Calculated properties

Ca1 Cs2 F6 Sn1 (space group Fm3̄m) | DFT-r2SCAN | volume: 20 Å3/atom
Ge1 Ni1 Yb1 (space group Pnma) | DFT-r2SCAN | N(EF) with SOC: 1.83 per eV per atom
S1 Te1 (space group P1) | r²SCAN+rVV10 | stiffness coefficient c24: -5.5 GPa | stiffness coefficient c25: 0.0 GPa | stiffness coefficient c26: 0.0 GPa | stiffness coefficient c34: -3.0 GPa | stiffness coefficient c35: -1.3 GPa | stiffness coefficient c36: -0.8 GPa
Ac2 La1 Rb3 Te6 (space group C2/m) | r²SCAN+rVV10 | heat of formation: -1.8 eV atom⁻¹